Computed values

Q: What does HSE06 on r²SCAN geometries give for a Zn atom (bonded to 4 O; 3.61 Å from the defect) at an O vacancy holding two H (charge 0; as two H on metals; the missing O was bonded to 1 In and 3 Zn; nearest metals Zn at 1.9 Å, Zn at 2.0 Å, In at 2.1 Å, Zn at 2.7 Å and Zn at 2.9 Å) in a-InZnO (In:Zn = 1:2) (remark: such values missed their lab check; a learned potential made the glass)?
A: The ⁶⁷Zn quadrupole coupling constant (C_Q) is -9.1 MHz.

Task: estimate the HSE06 on r²SCAN geometries result for a Zn atom (bonded to 4 O at 1.92 to 2.05 Å) in amorphous phase of InGaZnO4 (3 K/ps quench) (defect-free, melt-quenched sample 6) (remark: such values missed their lab check; a learned potential made the glass).
Answer: ⁶⁷Zn quadrupole coupling constant (C_Q) 36.0 MHz